DFT results

compound; symmetry; case; method; result
Y8ZrN11; P4/mmm, tetragonal; -; r2SCAN meta-GGA; energy of formation -1.7 eV/atom
LaIrSi3; I4mm; (112) surface; r2SCAN meta-GGA; surface energy 1.4 J/m2
MgMo6Se8; P-1; (10-2) surface; r2SCAN meta-GGA; work function 5.3 eV
BaPo; Fm-3m; -; r²SCAN+rVV10; computed band gap 1.7 eV